Computed values

With GLLB-SC, we obtain for silica (space group P1, #1) (-1% uniaxial deformation along [100]) an electron effective mass of 0.64 m_e. When SiO2 (amorphous) is measured, the electron mass is 0.5 m_e (film, tunnelling effective mass, thermally grown thin oxide, Fowler-Nordheim tunnelling). With mTASK, we obtain for CaBAsO5 (space group P3121, #152) (in the unit cell of CaBPO5) an electron effective mass of 0.72 m_e. With M06-SX, we obtain for lutetium oxide (space group R-3c, #167) an electron effective mass of 0.35 m_e. Calculations on TiSHCl (space group R3m, #160) (biaxially strained by +0.8% in the (0001) plane) with r²SCAN+D3(BJ) yield an electron effective mass of 1.83 m_e. Calculations on ordered Mg0.6Hg0.4Se (space group I-4m2, #119) with LAK yield an electron effective mass of 0.17 m_e. With r²SCAN+rVV10, we obtain for C4H8Cl2N8Zn (space group P21/c, #14) (remark: doubtful) an electron effective mass of 2.66 m_e. With TASK, we obtain for the barium scandium oxide Ba2Sc2O5 (space group P4/mmm, #123) an electron effective mass of 0.72 m_e. With PBEsol, we obtain for strontium metatantalate (space group P4/mmm, #123) (remark: doubtful) an electron effective mass of 0.40 m_e.